Q: What does Boltzmann equation in PET-OMat, on a structure that the potential relaxed and DFT didn't give for Cu7LaO12 in Im-3, no. 204 (temperature: 300) (remark: without scattering by spins)?
A: The mean lattice thermal conductivity at 300 K by the Boltzmann equation in a learned potential is 9.41 W/(m K), the lattice thermal conductivity in its best direction at 300 K by the Boltzmann equation in a learned potential is 9.41 W/(m K), the lattice thermal conductivity in its worst direction at 300 K by the Boltzmann equation in a learned potential is 9.41 W/(m K), the ratio of the best direction's lattice thermal conductivity to the worst's at 300 K by the Boltzmann equation in a learned potential is 1.00, the mean lattice thermal conductivity with one isotope of each element at 300 K by the Boltzmann equation in a learned potential is 9.45 W/(m K) and the lattice thermal conductivity along a at 300 K by the Boltzmann equation in a learned potential is 9.41 W/(m K).

Task: estimate the Boltzmann equation in PET-MAD, on a structure that the potential relaxed and DFT didn't result for TiGa4O8 in C2/m, no. 12 (temperature: 300).
Answer: mean lattice thermal conductivity at 300 K by the Boltzmann equation in a learned potential 7.37 W/(m K), lattice thermal conductivity in its best direction at 300 K by the Boltzmann equation in a learned potential 13.52 W/(m K), lattice thermal conductivity in its worst direction at 300 K by the Boltzmann equation in a learned potential 3.67 W/(m K), ratio of the best direction's lattice thermal conductivity to the worst's at 300 K by the Boltzmann equation in a learned potential 3.69, mean lattice thermal conductivity with one isotope of each element at 300 K by the Boltzmann equation in a learned potential 7.42 W/(m K) and mean width of the phonons, as a share of their frequency, at 300 K by the Boltzmann equation in a learned potential 4.23 %

Task: estimate the Boltzmann equation in PET-MAD, on a structure that the potential relaxed and DFT didn't result for Mg3SrSiN4 in I4_1/a, no. 88 (temperature: 300).
Answer: mean lattice thermal conductivity at 300 K by the Boltzmann equation in a learned potential 4.54 W/(m K), lattice thermal conductivity in its best direction at 300 K by the Boltzmann equation in a learned potential 4.65 W/(m K), lattice thermal conductivity in its worst direction at 300 K by the Boltzmann equation in a learned potential 4.49 W/(m K), ratio of the best direction's lattice thermal conductivity to the worst's at 300 K by the Boltzmann equation in a learned potential 1.04, mean lattice thermal conductivity with one isotope of each element at 300 K by the Boltzmann equation in a learned potential 4.58 W/(m K) and mean width of the phonons, as a share of their frequency, at 300 K by the Boltzmann equation in a learned potential 1.27 %

Q: What does Boltzmann equation in PET-MAD, on a structure that the potential relaxed and DFT didn't give for In5P3S3 in Pmm2, no. 25 (temperature: 300)?
A: The mean lattice thermal conductivity at 300 K by the Boltzmann equation in a learned potential is 8.60 W/(m K), the lattice thermal conductivity in its best direction at 300 K by the Boltzmann equation in a learned potential is 13.28 W/(m K), the lattice thermal conductivity in its worst direction at 300 K by the Boltzmann equation in a learned potential is 5.01 W/(m K), the ratio of the best direction's lattice thermal conductivity to the worst's at 300 K by the Boltzmann equation in a learned potential is 2.65, the mean lattice thermal conductivity with one isotope of each element at 300 K by the Boltzmann equation in a learned potential is 8.63 W/(m K) and the mean width of the phonons, as a share of their frequency, at 300 K by the Boltzmann equation in a learned potential is 1.03 %.

Q: What does Boltzmann equation in PET-MAD, on a structure that the potential relaxed and DFT didn't give for lanthanum gallium garnet in Ia-3d, no. 230 (temperature: 300)?
A: The mean lattice thermal conductivity at 300 K by the Boltzmann equation in a learned potential is 6.83 W/(m K), the lattice thermal conductivity in its best direction at 300 K by the Boltzmann equation in a learned potential is 6.83 W/(m K), the lattice thermal conductivity in its worst direction at 300 K by the Boltzmann equation in a learned potential is 6.83 W/(m K), the ratio of the best direction's lattice thermal conductivity to the worst's at 300 K by the Boltzmann equation in a learned potential is 1.00, the mean lattice thermal conductivity with one isotope of each element at 300 K by the Boltzmann equation in a learned potential is 6.84 W/(m K) and the mean width of the phonons, as a share of their frequency, at 300 K by the Boltzmann equation in a learned potential is 1.93 %.

Q: What does Boltzmann equation in PET-MAD, on a structure that the potential relaxed and DFT didn't give for aluminum phosphide in F-43m, no. 216 (temperature: 300, grain: 20)?
A: The mean lattice thermal conductivity at 300 K by the Boltzmann equation in a learned potential is 112.78 W/(m K), the lattice thermal conductivity in its best direction at 300 K by the Boltzmann equation in a learned potential is 112.78 W/(m K), the lattice thermal conductivity in its worst direction at 300 K by the Boltzmann equation in a learned potential is 112.78 W/(m K), the ratio of the best direction's lattice thermal conductivity to the worst's at 300 K by the Boltzmann equation in a learned potential is 1.00, the mean lattice thermal conductivity with one isotope of each element at 300 K by the Boltzmann equation in a learned potential is 112.78 W/(m K) and the mean width of the phonons, as a share of their frequency, at 300 K by the Boltzmann equation in a learned potential is 0.29 %.
Measurements on it find a thermal conductivity of 0.9 W/(cm K) (zincblende).

Q: What does Boltzmann equation in PET-MAD, on a structure that the potential relaxed and DFT didn't give for orthorhombic magnesium germanium nitride (temperature: 300)?
A: The mean lattice thermal conductivity at 300 K by the Boltzmann equation in a learned potential is 63.39 W/(m K), the lattice thermal conductivity in its best direction at 300 K by the Boltzmann equation in a learned potential is 67.98 W/(m K), the lattice thermal conductivity in its worst direction at 300 K by the Boltzmann equation in a learned potential is 60.30 W/(m K), the ratio of the best direction's lattice thermal conductivity to the worst's at 300 K by the Boltzmann equation in a learned potential is 1.13, the mean lattice thermal conductivity with one isotope of each element at 300 K by the Boltzmann equation in a learned potential is 69.69 W/(m K) and the mean width of the phonons, as a share of their frequency, at 300 K by the Boltzmann equation in a learned potential is 0.41 %.

Task: estimate the Boltzmann equation in PET-MAD, on a structure that the potential relaxed and DFT didn't result for magnesium silicon nitride in Pna2_1, no. 33 (temperature: 300).
Answer: mean lattice thermal conductivity at 300 K by the Boltzmann equation in a learned potential 48.53 W/(m K), lattice thermal conductivity in its best direction at 300 K by the Boltzmann equation in a learned potential 49.84 W/(m K), lattice thermal conductivity in its worst direction at 300 K by the Boltzmann equation in a learned potential 46.24 W/(m K), ratio of the best direction's lattice thermal conductivity to the worst's at 300 K by the Boltzmann equation in a learned potential 1.08, mean lattice thermal conductivity with one isotope of each element at 300 K by the Boltzmann equation in a learned potential 50.58 W/(m K) and mean width of the phonons, as a share of their frequency, at 300 K by the Boltzmann equation in a learned potential 0.47 %

Task: estimate the Boltzmann equation in PET-MAD, on a structure that the potential relaxed and DFT didn't result for zinc gallium telluride in I-4, no. 82 (temperature: 300, grain: 20).
Answer: mean lattice thermal conductivity at 300 K by the Boltzmann equation in a learned potential 6.10 W/(m K), lattice thermal conductivity in its best direction at 300 K by the Boltzmann equation in a learned potential 6.76 W/(m K), lattice thermal conductivity in its worst direction at 300 K by the Boltzmann equation in a learned potential 5.77 W/(m K), ratio of the best direction's lattice thermal conductivity to the worst's at 300 K by the Boltzmann equation in a learned potential 1.17, mean lattice thermal conductivity with one isotope of each element at 300 K by the Boltzmann equation in a learned potential 6.28 W/(m K) and mean width of the phonons, as a share of their frequency, at 300 K by the Boltzmann equation in a learned potential 0.80 %

Task: estimate the Boltzmann equation in PET-OMat, on a structure that the potential relaxed and DFT didn't result for CrCuSbO6 in P4_2nm, no. 102 (temperature: 300) (remark: without scattering by spins).
Answer: mean lattice thermal conductivity at 300 K by the Boltzmann equation in a learned potential 11.61 W/(m K), lattice thermal conductivity in its best direction at 300 K by the Boltzmann equation in a learned potential 12.43 W/(m K), lattice thermal conductivity in its worst direction at 300 K by the Boltzmann equation in a learned potential 11.20 W/(m K), ratio of the best direction's lattice thermal conductivity to the worst's at 300 K by the Boltzmann equation in a learned potential 1.11, mean lattice thermal conductivity with one isotope of each element at 300 K by the Boltzmann equation in a learned potential 11.68 W/(m K) and lattice thermal conductivity along a at 300 K by the Boltzmann equation in a learned potential 11.20 W/(m K)

Task: estimate the Boltzmann equation in PET-MAD, on a structure that the potential relaxed and DFT didn't result for lithium niobite (LiNbO2) (temperature: 300).
Answer: mean lattice thermal conductivity at 300 K by the Boltzmann equation in a learned potential 13.45 W/(m K), lattice thermal conductivity in its best direction at 300 K by the Boltzmann equation in a learned potential 17.64 W/(m K), lattice thermal conductivity in its worst direction at 300 K by the Boltzmann equation in a learned potential 5.07 W/(m K), ratio of the best direction's lattice thermal conductivity to the worst's at 300 K by the Boltzmann equation in a learned potential 3.48, mean lattice thermal conductivity with one isotope of each element at 300 K by the Boltzmann equation in a learned potential 13.53 W/(m K) and mean width of the phonons, as a share of their frequency, at 300 K by the Boltzmann equation in a learned potential 2.34 %

Task: estimate the Boltzmann equation in PET-OMat, on a structure that the potential relaxed and DFT didn't result for zinc pyrovanadate in C2/c, no. 15 (temperature: 300).
Answer: mean lattice thermal conductivity at 300 K by the Boltzmann equation in a learned potential 2.62 W/(m K), lattice thermal conductivity in its best direction at 300 K by the Boltzmann equation in a learned potential 2.91 W/(m K), lattice thermal conductivity in its worst direction at 300 K by the Boltzmann equation in a learned potential 2.38 W/(m K), ratio of the best direction's lattice thermal conductivity to the worst's at 300 K by the Boltzmann equation in a learned potential 1.23, mean lattice thermal conductivity with one isotope of each element at 300 K by the Boltzmann equation in a learned potential 2.63 W/(m K) and mean width of the phonons, as a share of their frequency, at 300 K by the Boltzmann equation in a learned potential 3.64 %

Q: What does Boltzmann equation in PET-MAD, on a structure that the potential relaxed and DFT didn't give for Ca3Al3NbSi2O14 in P321 (temperature: 300)?
A: The mean lattice thermal conductivity at 300 K by the Boltzmann equation in a learned potential is 1.61 W/(m K), the lattice thermal conductivity in its best direction at 300 K by the Boltzmann equation in a learned potential is 1.79 W/(m K), the lattice thermal conductivity in its worst direction at 300 K by the Boltzmann equation in a learned potential is 1.52 W/(m K), the ratio of the best direction's lattice thermal conductivity to the worst's at 300 K by the Boltzmann equation in a learned potential is 1.18, the mean lattice thermal conductivity with one isotope of each element at 300 K by the Boltzmann equation in a learned potential is 1.63 W/(m K) and the mean width of the phonons, as a share of their frequency, at 300 K by the Boltzmann equation in a learned potential is 4.73 %.

Task: estimate the Boltzmann equation in PET-MAD, on a structure that the potential relaxed and DFT didn't result for Lu2CO2N2 in P-3m1, no. 164 (temperature: 300).
Answer: mean lattice thermal conductivity at 300 K by the Boltzmann equation in a learned potential 6.72 W/(m K), lattice thermal conductivity in its best direction at 300 K by the Boltzmann equation in a learned potential 7.71 W/(m K), lattice thermal conductivity in its worst direction at 300 K by the Boltzmann equation in a learned potential 4.75 W/(m K), ratio of the best direction's lattice thermal conductivity to the worst's at 300 K by the Boltzmann equation in a learned potential 1.62, mean lattice thermal conductivity with one isotope of each element at 300 K by the Boltzmann equation in a learned potential 6.74 W/(m K) and mean width of the phonons, as a share of their frequency, at 300 K by the Boltzmann equation in a learned potential 2.55 %

Q: What does Boltzmann equation in PET-MAD, on a structure that the potential relaxed and DFT didn't give for Ruddlesden–Popper Ti2Sr3O7 (temperature: 300)?
A: The mean lattice thermal conductivity at 300 K by the Boltzmann equation in a learned potential is 4.58 W/(m K), the lattice thermal conductivity in its best direction at 300 K by the Boltzmann equation in a learned potential is 5.33 W/(m K), the lattice thermal conductivity in its worst direction at 300 K by the Boltzmann equation in a learned potential is 3.08 W/(m K), the ratio of the best direction's lattice thermal conductivity to the worst's at 300 K by the Boltzmann equation in a learned potential is 1.73, the mean lattice thermal conductivity with one isotope of each element at 300 K by the Boltzmann equation in a learned potential is 4.59 W/(m K) and the mean width of the phonons, as a share of their frequency, at 300 K by the Boltzmann equation in a learned potential is 4.46 %.

Q: What does Boltzmann equation in PET-MAD, on a structure that the potential relaxed and DFT didn't give for Nb2Ca4O9 in P-3c1, no. 165 (temperature: 300)?
A: The mean lattice thermal conductivity at 300 K by the Boltzmann equation in a learned potential is 4.39 W/(m K), the mean lattice thermal conductivity with one isotope of each element at 300 K by the Boltzmann equation in a learned potential is 4.47 W/(m K), the mean width of the phonons, as a share of their frequency, at 300 K by the Boltzmann equation in a learned potential is 2.38 %, the share of the lattice thermal conductivity that is tunnelling between modes at 300 K by the Boltzmann equation in a learned potential is 12.30 %, the share of the heat-carrying phonons' scattering that is by four-phonon collisions at 300 K by the Boltzmann equation in a learned potential is 4.1 % and the free path beyond which half of the heat is carried at 300 K by the Boltzmann equation in a learned potential is 27.5 nm.